When the neutral point defect V_Te (6-fold site) in a sheet of SnSb2Te4 (28-atom cell) is calculated with PBE+D3, the calculated HOMO-LUMO gap is 0.167 eV.
When a sheet of Sb3GaSe4Te2 is calculated with PBEsol, the calculated HOMO-LUMO gap is 0.060 eV.
When the point defect Fe_Mo in 2H-molybdenum diselenide (1 in 8) is calculated with PBE+D3(BJ), the calculated HOMO-LUMO gap is 0.000 eV.
When In2AlSb3 (Cm, no. 8) is calculated with PBEsol, the calculated HOMO-LUMO gap is 0.162 eV.